DFT results

compound; space group; method; directionally averaged hole effective mass (harmonic mean) [m_e]
trigonal InAl₂NP₂; P3m1, No. 156; MN15-L; 0.326